Q: What does r²SCAN+U+rVV10 give for NiSO₄ (P2₁/m, monoclinic) (remark: without LO-TO splitting)?
A: The highest zone-center phonon is 1232 cm-1.

Q: What does r²SCAN+SOC give for electrons in the conduction band of In₂TeO₆ (P321, trigonal)?
A: The Seebeck coefficient at 600 K (doping 1e+18 per cm³) is -402 μV/K, the Seebeck coefficient at 600 K (doping 1e+19 per cm³) is -212 μV/K and the Seebeck coefficient at 600 K (doping 1e+20 per cm³) is -70 μV/K.

Q: What does DFT (r2SCAN) give for GaSbO₄ (Cmmm, orthorhombic) (at 300 K)?
A: The frequency below which heat is carried (50%) is 111 cm-1 and the frequency below which heat is carried (90%) is 267 cm-1.

Task: estimate the r²SCAN+SOC result for electrons in the conduction band of MgSe₂O₅ (Pbcn, orthorhombic).
Answer: Seebeck coefficient at 600 K (doping 1e+18 per cm³) -619 μV/K, Seebeck coefficient at 600 K (doping 1e+19 per cm³) -421 μV/K, Seebeck coefficient at 600 K (doping 1e+20 per cm³) -228 μV/K and Seebeck coefficient at 600 K (doping 1e+21 per cm³) -70 μV/K

Q: What does r²SCAN+rVV10 and r²SCAN give for NbBiF₁₀ (P-1, triclinic)?
A: The electron Frohlich coupling is 7.03, the hole Frohlich coupling is 15.2 and the mean longitudinal polar phonon is 39 meV.

Task: estimate the DFT (r2SCAN) result for Cs₂H₆TeO₆Cl₂ (P2₁/c, monoclinic).
Answer: vibrational free energy (50 K) 140 meV/atom, vibrational free energy (100 K) 137 meV/atom, vibrational free energy (200 K) 123 meV/atom, vibrational free energy (298 K) 104 meV/atom, vibrational free energy (600 K) 13 meV/atom and vibrational free energy (1000 K) -154 meV/atom

Q: What does r²SCAN+U give for SnCoMgO₄ (Imma, orthorhombic) (at 600 K)?
A: The lattice thermal conductivity (a) is 9.2 W/(m K), the lattice thermal conductivity (b) is 11 W/(m K) and the lattice thermal conductivity (c) is 8.8 W/(m K).

Task: estimate the DFT (r2SCAN) result for MoAlInO₆ (P4₂nm, tetragonal) (remark: without LO-TO splitting).
Answer: highest zone-center phonon 847 cm-1

Task: estimate the DFT (r2SCAN) result for ScAgSrSe₂S (Cmcm, orthorhombic).
Answer: mean phonon frequency (Ag) 95 cm-1, mean phonon frequency (Sr) 97 cm-1, mean phonon frequency (Sc) 162 cm-1, mean phonon frequency (Se) 130 cm-1 and mean phonon frequency (S) 226 cm-1

Task: estimate the r²SCAN+SOC result for electrons in the conduction band of Pb₈ZnB₆O₁₈ (R-3, rhombohedral).
Answer: Seebeck coefficient at 900 K (doping 1e+18 per cm³) -741 μV/K, Seebeck coefficient at 900 K (doping 1e+19 per cm³) -542 μV/K, Seebeck coefficient at 900 K (doping 1e+20 per cm³) -343 μV/K and Seebeck coefficient at 900 K (doping 1e+21 per cm³) -137 μV/K

Task: estimate the DFT (r2SCAN) result for CrBeEr₃S₇ (P6₃, hexagonal) (at 600 K).
Answer: lattice thermal conductivity 0.97 W/(m K), isotopically pure lattice thermal conductivity 0.98 W/(m K), lattice thermal conductivity in 100 nm grains 0.83 W/(m K), lattice thermal diffusivity 0.47 mm²/s, isochoric heat capacity 2.06 MJ/(m³ K) and heat capacity weighted anharmonic linewidth percent of frequency 3.9

Q: What does r²SCAN+SOC give for Ca₃AsP (P2₁/c, monoclinic) (remark: The undoped crystal's own electrons and holes change the coefficient by 10 μV/K or more up to 10¹⁸ per cm³ at 900 K, and the second set's often at heavier doping and lower temperature too. Those values hang on the gap, and on giving electrons and holes the same relaxation time. r2SCAN usually makes a gap too narrow. HSE06 gives these bands a gap of 1.48 eV)?
A: The undoped carriers of each sign (600 K) is 8.2e+14 per cm³ and the undoped carriers of each sign (900 K) is 1.3e+17 per cm³.